Simulation summary

| compound | symmetry | system | method | remark | result |
|---|---|---|---|---|---|
| near-interface C dangling bond with three Si neighbours in SiO₂ on the polar 4H-SiC surfaces | - | 0.8 Å into the 4H-SiC from interface 2, the C face, (000-1), of 4H-SiC against SiO2, total charge 0, reaction: C• + NH3 → C-NH2 + H | HSE06 | one path at one site in one model; not checked against measurements | Ea,fwd 1.88 eV; reverse reaction barrier 0.82 eV; energy change of the reaction (products minus reactants) 1.06 eV |
| amorphous Al₂O₃ film on a β-Ga₂O₃(2̄01) substrate | - | O atom (bonded to 4 Ga at 1.85 to 2.17 Å; 5.0 Å from the defect's centre; 3.4 Å into the β-Ga2O3 from the interface) at an O vacancy (charge 0; 3.1 Å into the β-Ga2O3 from the interface) in a stack | HSE06 ΔSCF | atoms' shifts narrowly missed their lab check; one small model of the interface; the glass has partly ordered | ΔEB(O 1s) relative to the same atom in the defect-free system 0.02 eV |
| initially bare α-Al2O3(1-102), after replacing 0.8 O per nm² by S | - | reaction O(surface) + H2S(g) → S(surface) + H2O(g), 1.22 nm² cell | rev-vdW-DF2//r2SCAN+rVV10 | not checked against measurements | integral reaction energy at this coverage, averaged from zero coverage 0.61 eV |
| manganese-doped SiGe (F-43m) with a dopant concentration of 3.7×10²⁰ atoms/cm³ (1.56% of the germanium replaced) | - | ordered alloy, periodic array of neutral dopants, at the undoped r2SCAN lattice, site symmetry -43m | r²SCAN | not checked against measurements | mean NN distance dNN of Mn 2.411 Å; shift of Mn away from its nominal lattice site 0.00 Å; net magnetisation per impurity atom 3.01 μ_B; mean nearest-neighbour distance at the substitution site in the pristine host 2.402 Å |
| the reaction Ru(CH2CHCHCH2)(PhEt)* + O* → Ru(PhEt)* + CH2CHCHCH2O* on Ru(10-11) | - | PhEt: ethylbenzene | rev-vdW-DF2 | the barrier may be far too high, as the path may not begin at the reactant's lowest pose; an earlier saddle may be higher | stretched Ru-C bond length in the TS geometry (bond breaking) 2.75 Å; transition-state C–O distance for the bond being formed 2.01 Å; absolute value of the transition-state imaginary frequency, frozen slab 387 cm^-1; net adsorbate charge at the transition state from Bader analysis -1.14 e; zero-point energy contribution to the forward activation barrier 0.03 eV |
| clean, distorted cubic TaN(100) surface | - | surface Ta atom (bonded to 5 N, and to Cl of the adsorbate; 0.5 Å below the adsorbate-free surface's top heavy atom) beside adsorbed atomic Cl, coverage 0.65 per nm² | PBEsol ΔSCF on r2SCAN+rVV10 geometries | its lab check passed, but had no case like this; the thin slab distorts; the surface is metastable, as it has a lower form; the slab is probably too thin, so it may be 0.4 eV off; its calibration, in a metal, may not carry over | Ta 4f7/2 core-level binding energy relative to EF (calibrated against one experimental peak) 23.85 eV |
| RhF₆ + HCOOH → Rh(HCOO)F₅ + HF protolysis transition state in the gas phase | - | quartet path, step 1 of 3 | ωB97X-D3(BJ) | - | d(Rh–F) for the bond broken by the reaction 1.89 Å; Mayer bond index of the Rh-F bond that the reaction cleaves 0.70; d(H–O) for the bond broken by the reaction 0.97 Å; Mayer bond index of the H-O bond that the reaction cleaves 0.91; d(Rh–O) for the bond formed by the reaction 2.56 Å; Mayer bond order of the new Rh–O bond made by the reaction 0.11 |
| reaction of HF₂⁻ with SiF₃-CF₃ in water that breaks the Si-C bond (cluster model of an as-made or post-plasma low-k film) | - | 3 further explicit waters, etchant at 1 mol/L, a second alternative to the lowest path found, associative path | LC-ωPBE-D3(BJ)/SMD//B3LYP-D4 | this method missed its lab check; rough, as a constrained structure stands in for a saddle | free energy of activation ΔG_act (25 °C, max. rise from reactants or any prior minimum) 116.0 kJ/mol |
| β-PbF₂(111) slab | - | reaction Pb* + 2 F* + 2 SiBr4(g) → Pb vacancy + PbBr2(g) + 2 SiFBr3(g) at a top Pb atom (originally bonded to 7 F), 1.35 nm² cell | rev-vdW-DF2//r2SCAN+rVV10 | r2SCAN+rVV10 missed its lab check on which materials etch; may include a rearrangement of the surface; the vacancy's form may be peculiar to r2SCAN+rVV10 | overall ΔE per removed atom 1.21 eV |
| Si₄₆N₃₂C₂₆H₂₈ model of a-SiCN:H at 21 at% H | - | reaction Si-N + H2 → Si-H + H-N of one molecule with one Si-N bond, at one 1.81 Å bond picked as typical, with the attacked Si bonded to 3 N and 1 C, and the leaving N to 3 Si at angles of 113° and 121° to the bond | r2SCAN+rVV10 | this method missed its lab check on reaction energies; the glass is a bond-switching model; other bonds change too; this glass's gap and easiest reactions may be those of defects | energy of the product minus that of the free molecule plus the empty glass 1.04 eV |
| α-quartz SiO₂(0001) with 9.7 geminal silanols per nm² | - | recoil ejection of Si(OH)2 from the surface, kick along the outward normal to the group Si(OH)2 as a whole, which has 2 Si-O bonds to the surface and whose Si lies 1.00 Å below the highest atom, 1.44 nm² cell at 0 K, one trajectory after a recoil of 17.04 eV, the departing fragment being the kicked atoms with any ligands that hung on them, less any that have broken away | r2SCAN molecular dynamics | may be off, as the trajectory didn't conserve energy well | upward displacement of the departing fragment at t = 183.05 fs 3.51 Å; upward displacement of the departing fragment at t = 254.7 fs 4.00 Å; upward displacement of the departing fragment at t = 310.47 fs 4.51 Å |
| P21/c Hf₀.₅Zr₀.₅O₂ with 9.38% of the cations replaced by Y and 9.38% by V | - | stress-free, one quasi-random Hf13Zr13Y3V3O64 cell | r2SCAN+rVV10 | not checked against measurements | smallest pseudocubic lattice constant 5.115 Å; intermediate axis length of the pseudocubic unit cell 5.161 Å; longest pseudocubic lattice constant 5.352 Å |
| wurtzite cadmium(II) selenide | - | Pd interstitial | HSE06 | a lower state may be missing; this method missed its lab check on levels | emission bandwidth at room temperature for electron capture by a center of charge +1 0.31 eV |
| the gas-phase oxidative addition Mo(CH2CHCH2)Cp(CO) + HCl → MoH(CH2CHCH2)CpCl(CO) | - | - | PW6B95-D3(BJ)//ωB97X-D3(BJ) | the same calculation in ωB97M-V missed its lab check on transition metals' reaction enthalpies; a species has a lower, rearranged form; the path may end in a higher isomer of the product | heat of reaction ΔH at 298 K -130.8 kJ/mol |
| Ta2N | P-31m | Pt migration by the interstitial mechanism | r²SCAN | not checked against measurements | Em in the (001) plane 1.95 eV; upper bound on the 3D migration barrier 3.49 eV; highest saddle-point energy along the Pt diffusion path relative to bulk Pt 7.48 eV |
| TiSi2 | Cmcm | Co migration by the vacancy mechanism, on Si's site, paired with a vacancy of Si, axes a < c < b | PBEsol on r2SCAN geometries | not checked against measurements | Eb(solute–vacancy), with Eb > 0 for attraction -0.18 eV |
| wurtzite zinc monoxide | - | pair made of N at the O position and an O vacancy, charge +1, Cs symmetry, local vibrational mode: the 3rd highest of 3 found about its light atoms, mostly of atoms other than the defect's N, in a phonon gap | r²SCAN | its lab check passed, but had no case like this | ω_harm 279 cm^-1 |
| monoclinic ZrO2 | P21/c | S on O's site, charge +1, spin 1/2, on the O site with 3 Zr at a mean 2.09 Å, about C1 symmetry, nucleus: Zr with 6 O at 2.07 to 2.20 Å and 1 S at 2.47 Å, 2.47 Å from the atom with the most spin | PBEsol on HSE06 geometries | this charge is never the stable one; the isotropic part lacks core polarization | b(⁹¹Zr) (axial hf coupling, A∥ = a + 2b) 0.43 MHz |
| a Si dangling bond (backed by three Si) near the interface of Si2N2O on Si(001) | - | 1.0 Å into the Si from interface 2, total charge 0, reaction: Si• + HF → Si-F + H | LC-ωPBE | one path at one site in one model; an end point may not be fully relaxed; not checked against measurements | energy of the separated products relative to the separated reactants 0.43 eV |
| niobium monoarsenide | I4₁md | suspended (001)-oriented film, 2.95 nm in thickness,, 20 atomic layers, unlike faces with the top one Nb-terminated, with 8.3 O atoms/nm² adsorbed in an ordered layer on the top face, 300 K, current along the more conductive in-plane <100> axis | PBEsol + non-self-consistent spin-orbit coupling on rescaled r2SCAN geometries | not checked against measurements | width-normalised Sharvin conductance GSh/W 6.69 G₀/nm; Sharvin conductance per unit cross section GSh/A 0.177 ×10¹⁵ S/m²; ballistic conductance per area normalized to the bulk value 3.82; CRTA conductivity divided by the bulk value at identical τ 3.44 |
| reaction MoO₂Cl₂* + SiI₃* → MoO₂Cl* + SiClI₃* on hexagonal MoSi₂(101̄1) with Si termination | - | - | optB88-vdW//rev-vdW-DF2 | this method puts whole depositions too far uphill; the surface itself rearranges; an adsorbate has partly split | ΔE_rxn (species adsorbed separately) 0.74 eV |
| rutile tin(IV) oxide | P4₂/mnm | Ca at the Sn position, net spin 1 μB at charge -1 and 0 μB at charge -2 | HSE06 | - | (-/2-) level relative to the valence band maximum 1.16 eV; (-/2-) level's depth below the conduction band minimum 1.70 eV |
| platinum dialuminide | Fm3̄m | Ag diffusing by the vacancy mechanism, on Al's site, paired with a vacancy of Al | r²SCAN | not checked against measurements; activation energies built on it missed their lab check | activation energy for migration in three dimensions 1.03 eV; highest saddle-point energy for solute jumps, relative to the most stable solute–vacancy pair 0.59 eV |
| ZnTe (F-43m) with 6.25% of the Zn atoms replaced by In (1.1×10²¹ cm⁻³) | - | periodic array of neutral dopants, at the undoped r2SCAN+rVV10 lattice, no spin-orbit coupling | HSE06 on r2SCAN geometries | not checked against measurements; its carriers are neither clearly free nor bound | computed mean energy of the in-gap dopant band (majority spin, VBM = 0) 1.89 eV; computed lowest energy of the dopant-induced majority-spin band in the gap, referenced to the top of the valence band 1.55 eV; computed upper edge of the majority-spin impurity band in the gap, measured from the valence band maximum 1.93 eV; fractional occupation of the majority-spin impurity band in the band gap 100 %; In site-projected character of the majority-spin impurity band (IB) within the bandgap 34 %; contribution of the atoms neighboring In to the majority-spin in-gap impurity band 50 % |
| zirconium(IV) carbide | Fm3̄m | Sb dissolved, rich limits set by the pure elements or spontaneous vacancies, ignoring other compounds | RPBE on r2SCAN geometries | the same calculation in r2SCAN missed its lab check; this route is in doubt | equilibrium activation energy Q for diffusion via Zr vacancies in the Zr-rich limit, measured from its lowest-energy site 10.16 eV; activation energy for Zr-vacancy-mediated diffusion at equilibrium under C-rich conditions, referenced to the most stable site 8.03 eV |
| atomic Cl adsorbed on Ni-terminated δ-Ni2Si(100) (axes b < a < c) precovered with 3.8 N(CH3)2 per nm² | - | 1.05 nm² cell | optB88-vdW//rev-vdW-DF2 | the same calculation in rev-vdW-DF2 missed its lab check on clean surfaces; the layer rearranges into a higher form than its reference, and a lower one may exist | adsorption energy (negative values indicate binding) -3.17 eV; coverage-induced change in adsorption energy from the clean surface (positive if weaker) 0.34 eV |
| tungsten at the coincidence-lattice interface of iridium (111) with the nitrogen-terminated (111) face of TiN | - | one solute atom per 1.02 nm², matched at 16:13 surface cells, rotated by 13.9°, TiN strained by 0.8% and 0.8% | r²SCAN | not checked against measurements; an idealized interface, with no sites tried inside the TiN | surface segregation energy E_seg^surf relative to substitution in bulk Ir, solute on the TiN fracture surface (negative if bound) 1.10 eV |
| single H atom adsorbed on V(110) | - | - | r2SCAN+rVV10 | not checked against measurements; the slab's magnetism may be an artefact | E_ads (vs. isolated atom, negative = bound) -3.377 eV |
| boron monoarsenide | F4̄3m | in uniaxial strain normal to (110), lateral lattice held | r²SCAN | - | minimum eigenvalue of the acoustic tensor at 21% tensile strain 19.3 GPa |
| 2H-molybdenum(IV) sulfide | - | pair made of Cl at the S position and N at the S position, 2H polytype, at the measured lattice, charge 0, atom: Mo with 1 N at 2.00 Å, 4 S at 2.40 Å and 1 Cl at 2.52 Å, 2.0 Å from the defect | r2SCAN ΔSCF | such values missed their lab check, which had only other elements | EB(Mo 3d) − EB(Mo 3d, perfect crystal) 0.26 eV; initial-state component of the molybdenum 3d XPS chemical shift, referenced to the defect-free host 0.27 eV; final-state contribution to the Mo 3d core-level shift relative to the perfect crystal -0.01 eV |
| Ge(100)-(2×1), with one H on each dimer atom | - | etch step (*Ge)2(*GeH)Ge• + NF3(g) → (*Ge)2(*GeH)GeF + NF2(g) (the dangling bond taking F from NF3), 1.28 nm² cell | transition-state theory on rev-vdW-DF2//r2SCAN+rVV10 | r2SCAN+rVV10 missed its lab check on barriers; semilocal DFT tends to lower or remove radicals' barriers | log10 of the forward rate per vacant site (s⁻¹) from the gas at a reactant partial pressure of 1 Torr and 25 °C 3.9; log10 of the forward rate per vacant site (s⁻¹) from the gas at a reactant partial pressure of 1 Torr and 250 °C 3.6; log10 of the forward rate per vacant site (s⁻¹) from the gas at a reactant partial pressure of 1 Torr and 600 °C 3.7 |
| CuAu-ordered Ga₀.₅Al₀.₅As | P4̄m2 | Te at the As position, an ordered alloy | DD-RSH-CAM + a hydrogenic model with r2SCAN's band mass | not converged with the cell's size; this method missed its lab check | (+/0) level relative to the valence band maximum 2.00 eV; (+/0) level's depth below the conduction band minimum 0.02 eV |